First-principles data

Compound	Symmetry	Case	Functional	Remark	Result
Hf2 S3 Se5 Sn2	No. 6	chlorine dopant on a selenium site (site 2 of 5), 1 out of 10	r²SCAN+D3(BJ)	doubtful	substitution energy E_sub -1.2 eV
In5GaAs6	P-4m2	-	DFT (PBEsol)	doubtful: the k-points may have missed a band edge, or a crossing of bands	calculated energy gap between occupied and unoccupied states 0.021 eV
Mo2 S2 Se1 Te1	No. 156	neutral selenium vacancy, 24-atom supercell	PBE+D3(BJ)	-	mean outward displacement of first-shell atoms from the defect site -0.032 Å; maximum atomic displacement in the host lattice 0.045 Å
Ge1 Mo1 Si1(110) surface	No. 107	film 11.5 angstroms in thickness	DFT (PBE)	-	mean density of states in a window of roughly ±0.2 eV centred on EF 0.537 states/eV per atom